DFT results

According to DFT-r2SCAN, VCr5Ir6 [No. 71] has a volume per atom of 13.6 Å³ per atom.

According to DFT-r2SCAN, SrPt3O6 [Cmmm] has an energy above the convex hull of 27 meV/atom, a cohesive energy per atom of 4.76 eV per atom, a mass per unit volume of 10.33 g/cm3 and a ΔEf with SOC of -1.190 eV per atom.

At the r2SCAN+rVV10 level, Ta2PtTe6 [No. 12] shows a mean net atomic charge of Pt from Bader analysis of -0.43 e, a mean net atomic charge of Ta from Bader analysis of 1.17 e and a mean net atomic charge of Te from Bader analysis of -0.32 e.

At the r2SCAN+U level, Na2TlMnO4 [P2/m] shows a site-averaged Mn spin moment (incl. induced contributions) of 4 Bohr magnetons.

According to DFT-r2SCAN, La2Pd3Zn4In [No. 115] has a density of electronic states at εF of 0.58 per eV per atom.

According to r2SCAN+rVV10, LiGeSbF6 [No. 143] has a mh* (ab plane) of 12 m_e and a mh* (∥ c) of 3.8 m_e.

According to DFT-r2SCAN, PtAsO4 [I41md] has a density of electronic states at εF of 0.26 per eV per atom.

According to r2SCAN+rVV10 shifted to the HSE06 gap, C7H9ClO3 [P21] has a RI at 589 nm (along b) of 1.65, a refractive index n at 31° from [100] (λ = 589 nm) of 1.66 and a n(589 nm) at 27° from c of 1.80.

According to DFT-r2SCAN, Ti2NiN [No. 63] has a volume per atom of 11.6 Å³ per atom.

At the r2SCAN+rVV10 level, C14H17NO2 [No. 4] shows an energy above the convex hull of 150 meV/atom, a cohesive energy per atom of 4.83 eV per atom and a mass per unit volume of 1.33 g/cm3.

At the DFT-r2SCAN level, Cu2ZrTeSe2 [C2/m] shows a conduction-band effective mass of 0.71 m_e.

According to DFT-r2SCAN, MoCr5Si2 [No. 115] has a L* (CIELAB colour) of 82, an a* (CIELAB colour) of 1, a b* of 1 and a colour coordinate C* (CIELAB) of 1.